DFT results

Formula	Space group	Theory	S–neighbour distance averaged over the 2 closest atoms [Å]	Te–neighbour distance averaged over the 2 closest atoms [Å]
Si2Te3S	C2	DFT-r2SCAN	2.161	2.524
Lu2Ac2Te5S	Cm	DFT-HSE06	2.764	3.010